DFT results

| formula | symmetry | case | functional | remark | substitution energy E_sub [eV] |
|---|---|---|---|---|---|
| CsRbAuP | Amm2 | sulfur substituting for phosphorus (6-fold site), 1 out of 8 | PET-OMat-S+D3(BJ) (machine-learned potential) | - | -0.9 |
| Mg2TiIr5B2 | P4/mbm | platinum substituting for iridium (4-fold site), 1 out of 20 | DFT-PBEsol | doubtful | 0.1 |
| Y4AgIn | P4/mmm | Pt substituting for Ag, 1 in 4 | DFT-PBEsol | - | -1.6 |
| YAu4Zn3 | R-3m | zirconium substituting for yttrium, 1 out of 4 | DFT-PBEsol | - | 1.0 |
| La2MoO6 | I4_1/acd | platinum substituting for molybdenum, 1 out of 4 | DFT-PBEsol | - | 9.2 |
| anticotunnite Mg2Si | - | germanium substituting for silicon, 1 out of 16 | DFT-PBEsol | - | -0.4 |
| WMoCuAl9 | P312 | Ga substituting for Al (site 4 of 4), 1 in 27 | r2SCAN+D3(BJ) | - | 0.3 |
| ThOPo | P4/nmm | bismuth substituting for polonium, 1 out of 8 | DFT-PBEsol | doubtful | 1.3 |
| hexagonal Ga2S3 | P61 | Na substituting for Ga (site 2 of 2), 1 in 12 | r2SCAN+SOC | - | 0.6 |
| AgCu3Zn4 | P4/mmm | gold substituting for copper (site 3 of 3), 1 out of 12 | DFT-r2SCAN | - | -0.1 |
| ScIn3S6 | P2_1/m | tin substituting for scandium, 1 out of 4 | PET-OMat-S (machine-learned potential) | - | 3.8 |
| MgGeP2 | I-42d | palladium substituting for magnesium, 1 out of 8 | DFT-r2SCAN | - | 1.5 |